1. chalcopyrite BeSnAs2 (space group I-42d): MPB, on r2SCAN with the gap of HSE06 minimum waveguide pitch (two guides, λ = 1550 nm) 1012 nm
2. In2Ga3As3S3 (space group Pmm2): MPB, on r2SCAN with the gap of HSE06 minimum waveguide pitch (two guides, λ = 1550 nm) 1337 nm
3. Ga4SnSb2Te (space group I-42m), gap: HSE06, wavelength: 1550, height: 310: MPB, on r2SCAN with the gap of HSE06 minimum waveguide pitch (two guides, λ = 1550 nm) 857 nm
4. tetragonal ordered Cd₀.₈Zn₀.₂Te (space group I4̄): MPB, on r2SCAN with the gap of HSE06 minimum waveguide pitch (two guides, λ = 1550 nm) 1411 nm